Calculated properties

LAK on r2SCAN geometries run on cubic SrTiO3 (Pm-3m) with Nb on 3.7% of the Ti sites (6.2×10²⁰ cm⁻³), periodic array of neutral dopants, at the undoped r2SCAN lattice, no spin-orbit coupling (remark: not checked against measurements; forms that distort the whole host were lower) finished: no. of mobile electrons per dopant atom = 1
r2SCAN meta-GGA run on amorphous In-Ga-Zn oxide (In:Ga:Zn = 2:1:3), O atom (bonded to 3 In and 1 Ga; 3.42 Å from the defect) at an O vacancy (charge +2; the missing O was bonded to 1 Ga and 3 Zn; nearest metals Zn at 2.3 Å, Zn at 2.4 Å, Zn at 2.6 Å, Ga at 3.0 Å and Zn at 3.4 Å) (remark: such values missed their lab check; a learned potential made the glass) finished: ¹⁷O quadrupolar coupling constant C_Q = -2.76 MHz, quadrupolar asymmetry parameter ηQ = 0.77
rev-vdW-DF2//r2SCAN+rVV10 run on hydroxylated monoclinic HfO2(-111), with 2.3 terminal OH and 2.3 bridging OH per nm², reaction O-Co(C5H5)* + H2O → O-Co(OH)* + CpH (co-reactant's ligand exchange; following O-H* + CoCp2 → O-Co(C5H5)* + CpH; the grafted Co is bonded to two O of the surface), 1.31 nm² cell (remark: r2SCAN+rVV10 missed its lab check on barriers; a spin crossing wasn't calculated; the barrier may be largely the molecule's release from another site) finished: activation energy with respect to the adsorbed reactant = 1.11 eV, ETS − E(separated reactants) = -0.06 eV, barrier for the back reaction of the adsorbed products = 0.62 eV, maximum uphill energy along the full pathway through desorption, from any state to any later one = 2.15 eV
HSE06 hybrid DFT run on alpha-Si3N4 (P31c), Re on Si's site, on the 6c site with 4 N neighbours at a mean 1.74 Å (remark: spin-orbit coupling matters here, and is left out; less sure for a partly filled d or f shell; a charge may not be stable; an unsure finite-size correction; the carriers may be the host's own; the host's gap may be too narrow) finished: Ec − ε(4-/5-) = 0.04 eV
HSE06 hybrid DFT run on alpha-quartz SiO2, nearest-neighbor Li_i–Sn_Si pair, charge 0, spin 1/2, about C1 symmetry, nucleus: O with 2 Si at 1.61 Å, 3.24 Å from the atom with the most spin finished: smallest-magnitude principal value of the ¹⁷O hyperfine tensor = -28.0 MHz, ¹⁷O principal hyperfine coupling constant (middle by magnitude) = -28.1 MHz, largest-magnitude principal value of the ¹⁷O hyperfine tensor = -38.1 MHz, core correction A1c to the ¹⁷O Fermi-contact hyperfine coupling = 2.04 MHz
LAK with a full core hole on r2SCAN geometries run on indium zinc oxide (amorphous, 1 In per 3 Zn), O atom (of a hydroxyl; neighbours Zn at 1.94 Å (which has 4 O), In at 2.07 Å (6 O); H at 1.001 Å; 1.0 Å from the defect) at interstitial H (charge +1; as a hydroxyl; nearest metals Zn at 2.4 Å, Zn at 2.5 Å, In at 2.6 Å, In at 2.9 Å and Zn at 2.9 Å), 1 eV broadening, energy scale calibrated to ZnO's measured peak (remark: not checked against measurements; a learned potential made the glass; includes a lasting rearrangement of the glass) finished: cross section at the 1st of 2 maxima in the O K-edge NEXAFS spectrum = 0.95 Mb, peak absorption cross section at the oxygen K edge (2nd peak out of 2) = 1.21 Mb
DFT (PBEsol) run on La-doped polar orthorhombic HfO2 (Pca2₁) with La on 6.25% of cation sites, compensating vacancies on 1.56% of O sites, and the dopants filling adjacent cation planes normal to b in turn, stress-free, Hf30La2O63 cell, uniform polarization reversal with oxygen crossing the cation planes, through Pbcm (remark: the same calculation in r2SCAN+rVV10 missed its lab check; real films switch at far lower fields) finished: Ec,int from the path's maximum slope, forward direction = 19.0 MV/cm, Ec,int from the path's maximum slope, backward direction = 18.3 MV/cm
HSE06 on r2SCAN geometries run on indium zinc oxide (amorphous, 2 In per 1 Zn), 48 In atoms, defect-free, quenched sample 7 (remark: such values missed their lab check, which had only other elements; a learned potential made the glass) finished: average absolute nuclear quadrupole coupling constant C_Q of ¹¹⁵In across all sites = 202 MHz, mean indium-115 quadrupolar coupling magnitude C_Q for the 4 atoms with 4 oxygen nearest neighbours = 236 MHz, mean indium-115 quadrupolar coupling magnitude C_Q for the 21 atoms with 5 oxygen nearest neighbours = 194 MHz, mean indium-115 quadrupolar coupling magnitude C_Q for the 23 atoms with 6 oxygen nearest neighbours = 203 MHz
optB88-vdW//rev-vdW-DF2 run on dissociation of adsorbed SiH4 into SiH3* and H* on Si-terminated MoSi2(112) (tetragonal phase) bearing 2.4 (CH3)3CN per nm², 1.65 nm² cell (remark: the same calculation in rev-vdW-DF2 missed its lab check on clean surfaces' barriers; the clean surface's cell may differ in width) finished: ΔΔE_TS (covered − clean, each vs. gas phase) = 0.48 eV
r2SCAN meta-GGA run on interstitial Ga near the interface of amorphous HfO2 on amorphous In3GaZn2O8, 0.0 Å into the amorphous In3GaZn2O8 from interface 2, bonded to 4 O at charge +3, bonded to 1 Ga + 3 O at charge +1 (remark: one site in one model; one charge is only metastable; the glass itself may hold the carrier; includes a wider rearrangement of the stack; not converged with the cell's size; the same calculation in HSE06 missed its lab check) finished: thermodynamic charge-state transition energy (+2/+1) measured from the valence band top of amorphous In3GaZn2O8 = 1.40 eV
rev-vdW-DF2 run on CCHCHCHC* → CCHCHCC* + H* on the Si-terminated Mo5Si3(110) surface (remark: the barrier may be too low, as DFT didn't follow the whole path; a much lower path may exist) finished: r(C···H) of the scissile bond in the transition structure = 1.83 Å, magnitude of the imaginary frequency at the transition state in the rigid-slab approximation = 617 cm⁻¹, net Bader charge on the adsorbate in the activated complex = -3.05 e, change in forward activation energy on including zero-point energy = -0.19 eV
optB88-vdW//rev-vdW-DF2 run on RuCl2(CO)3(ads) on Zn-precovered Ru(0001) with an Zn areal density of 15.7 × 10^14 cm⁻², 1.59 nm² cell (remark: the same calculation in rev-vdW-DF2 missed its lab check on clean surfaces; it may split as it lands) finished: binding energy to the surface (negative if bound) = -2.33 eV
ωB97M-V//r2SCAN+rVV10 run on Al2O3(0001) (α phase, bare surface), reaction Al* + 2 Zn(CH3)2(g) → [2 Zn in Al's place, with 1 CH3 adsorbed]* + Al(CH3)3(g) at a top Al atom (originally bonded to 3 O), 1.37 nm² cell (remark: not checked against measurements) finished: energy of reaction for the conversion = 1.17 eV
HSE06 on r2SCAN geometries run on indium gallium oxide (amorphous, 2 In per 1 Ga), O atom (bonded to 2 In and 2 Ga at 1.88 to 2.31 Å), defect-free, quenched sample 8 (remark: such values missed their lab check; a learned potential made the glass) finished: ¹⁷O quadrupolar coupling constant C_Q = 3.03 MHz
LAK on r2SCAN geometries run on indium gallium oxide (amorphous, 1 In per 5 Ga), O atom (bonded to 1 In and 2 Ga; 3.88 Å from the defect) at an O vacancy (charge +2; the missing O was bonded to 3 Ga; nearest metals Ga at 1.8 Å, Ga at 2.0 Å, Ga at 2.3 Å, Ga at 2.5 Å and Ga at 3.2 Å) (remark: such values missed their lab check; a learned potential made the glass; includes a lasting rearrangement of the glass) finished: ¹⁷O quadrupolar coupling constant C_Q = 4.01 MHz
r2SCAN meta-GGA run on amorphous 4:1:1 indium-gallium-zinc oxide, O atom (bonded to 2 In and 1 Ga at 1.82 to 2.14 Å), defect-free, quenched sample 5 (remark: such values missed their lab check; a learned potential made the glass; the sign means little, as η is near 1) finished: ¹⁷O quadrupolar coupling constant C_Q = -4.72 MHz, quadrupolar asymmetry parameter ηQ = 0.99
RPBE//rev-vdW-DF2 run on the reaction SiH(CH3)3* → Si(CH3)3* + H* on Ir(111) precovered with 7.8 Si per nm², 1.03 nm² cell finished: transition-state energy referenced to the vapor-phase reactant = 0.58 eV
r2SCAN+rVV10 run on initially bare Si(111)-(2×2) adatom–rest-atom surface after adsorption of 5.9 HF per nm², 1.53 nm² cell (remark: a rebuilt layer, which a real surface needn't reach) finished: mean net atomic charge (Bader) before modification, surface Si that gains 1 added H neighbors = 0.03 e, avg. Bader partial charge, surface Si carrying 1 added H, after modification = 0.73 e, average initial length of the Si–Si back bonds left unbroken by the modification, for surface Si atoms that bond to 1 added H = 2.383 Å, post-modification average Si–Si back-bond distance (unbroken bonds) at surface Si sites with 1 added H = 2.347 Å
RPBE//rev-vdW-DF2 run on reaction Ru(dmbd)* → Ru(CH3C(CH)C(CH2)CH3)* + H* on Al/Ru-terminated RuAl(110), dmbd: 2,3-dimethylbutadiene (remark: the barrier may be too low, as DFT didn't follow the whole path) finished: ETS − EIS, with the adsorbed reactant as initial state = 0.86 eV
DD-PBE0 on HSE06 geometries run on rock-salt MgO, Sn_Mg defect, charge +1, spin 1/2, about Oh symmetry, nucleus: Sn with 6 O at 2.18 Å, part of the defect and with the most spin (remark: this charge is never the stable one; the isotropic part lacks core polarization) finished: ¹¹⁹Sn isotropic hyperfine parameter = -25553 MHz, axial component b of the tin-119 hyperfine tensor (A∥ = A_iso + 2b) = 0.00 MHz
RPBE//r2SCAN+rVV10 run on amorphous InGaZnO4 with 6.9 OH per nm², reaction O-H* + GaCl3 → O-GaCl2* + HCl (first ligand exchange), 1.16 nm² cell (remark: not checked against measurements; includes a rearrangement of the surface; one patch of a glass that a learned potential made) finished: E(pre-reaction complex) − E(surface) − E(gas-phase reactant) = -1.00 eV
harmonic transition-state theory on RPBE//rev-vdW-DF2 run on reaction RhCl3* → RhCl2* + Cl* on Si-terminated MnP-type RhSi(011) (axes b < a < c) precovered with 7.6 CH3 per nm², 1.58 nm² cell (remark: the layer rearranges into a higher form than its reference, and a lower one may exist; the search may have missed a lower arrangement of the layer; may be too fast, as any rise to the separated fragments isn't counted; the reactant is unbound in this method, so this means little) finished: log10 of the forward rate coefficient in s⁻¹ at 200 °C = 11.2, log10 of the forward rate coefficient in s⁻¹ at 300 °C = 11.4, log10 of the forward rate coefficient in s⁻¹ at 400 °C = 11.6
rev-vdW-DF2 run on reaction Mo(CH2CHCH2)Cp(CO)2* → Mo(cyclo[CCHCHCHCH])(CH2CHCH2)(CO)2* + H* on Mo(111) (remark: this method puts whole depositions too far uphill) finished: reaction energy with each species adsorbed separately = -0.08 eV
r2SCAN+rVV10 run on clean Ge(100)-p(2×2) with buckled dimers, surface Ge atom (bonded to H and 3 Ge; 0.4 Å below the adsorbate-free surface's top heavy atom) beside the adsorbed product of the step H2S → SH* + H* (H2S dissociates at a bond to H), coverage 0.78 per nm² (remark: the product may have lower forms) finished: Ge-H bond distance = 1.54 Å, minimum Ge–Ge bond length = 2.46 Å, max. Ge-Ge bond distance = 2.51 Å
ωB97M(2) with measured sublimation enthalpies and rev-vdW-DF2's formation energy of the solid run on reaction Ti(N(CH3)2)3Cp(g) + 25/8 SiH2I2(g) → TiSi(s) + SiI4(g) + 3 CH3NCH2(g) + 5/2 C2H4(g) + 9/8 SiI2(g) + 17/8 H2(g) (remark: the same calculation in ωB97M-V missed its lab check) finished: ΔH(298 K) of reaction = 5.30 eV
HSE06 on r2SCAN geometries run on amorphous 2:3:1 indium-gallium-zinc oxide, 24 In atoms, defect-free, quenched sample 4 (remark: such values missed their lab check, which had only other elements; a learned potential made the glass) finished: average absolute nuclear quadrupole coupling constant C_Q of ¹¹⁵In across all sites = 231 MHz, mean indium-115 quadrupolar coupling magnitude C_Q for the 17 atoms with 5 oxygen nearest neighbours = 235 MHz, mean indium-115 quadrupolar coupling magnitude C_Q for the 6 atoms with 6 oxygen nearest neighbours = 204 MHz
PBEsol ΔSCF on r2SCAN geometries run on hexagonal La2O3 (P-3m1), nearest-neighbor Y_La–N_O pair, charge -1, on the O site with 6 La at 2.73 Å, atom: Y with 6 O at 2.24 to 2.83 Å and 1 N at 2.60 Å, part of the defect (remark: such values missed their lab check, which had only other elements) finished: ΔEB(Y 3d) relative to Y_La (q = 0) = -0.33 eV
TASK run on C replacing O, plus added H, near the interface of an amorphous Al2O3 layer on amorphous InGa3Zn2O8, 1.0 Å into the amorphous InGa3Zn2O8 from interface 1 (remark: one site in one model; a metastable level in HSE06; the glass itself may hold the carrier; the passivant doesn't stay bonded at the defect; a nearby site is lower; a lower state of another sort isn't counted; includes a wider rearrangement of the stack; an unsure charge correction; its depth differs with its charge; the same calculation in HSE06 missed its lab check) finished: thermodynamic charge-state transition energy (+5/+4) measured from the valence band top of amorphous InGa3Zn2O8 = 2.37 eV
r2SCAN+rVV10//rev-vdW-DF2 run on SiClCH2CHCH2(a) → SiCH2CHCH2(a) + Cl(a) on CoSi2(110)-Co/Si (remark: not checked against measurements; the surface itself rearranges) finished: reaction energy with each species adsorbed separately = 0.11 eV
r2SCAN meta-GGA run on substitutional indium on an ruthenium site in a-Ru50Zr50, mean over sites (remark: this method missed its lab check; a learned potential made the glass; some hops differ from the host atom's; sites were chosen for an easy hop of the host's atom) finished: Q − Q_self for the vacancy hop, with Ru as the self-diffusing atom (barrier difference less binding) = -0.17 eV
r2SCAN on r2SCAN+rVV10 geometries run on 2H-WSe2 (P63/mmc) with a substitutional Os_W density of 6.7×10²⁰ cm⁻³ (4.17% of the W sublattice), bulk layered crystal, periodic array of neutral dopants, at the undoped r2SCAN+rVV10 lattice, site symmetry mm2, no spin-orbit coupling (remark: not checked against measurements) finished: doping-induced shift of the lowest VBM-derived level = -0.087 eV, SW of the lowest VBM sublevel = 86 %, doping-induced shift of the second-lowest sublevel of the split valence band edge = 0.309 eV, VBM spectral weight (second split component from the bottom) = 10 %
r2SCAN-D4//ωB97X-D3(BJ) run on the gas-phase ligand exchange Ir(Me-amd)(CO)2 + SiH2Cl2 → IrCl(CO)2 + SiH2ClN(C(CH3)(NCH3))(CH3), Me-amd: N,N'-dimethylacetamidinate (remark: not checked against measurements) finished: ΔH_rxn at 298 K = 78.0 kJ mol⁻¹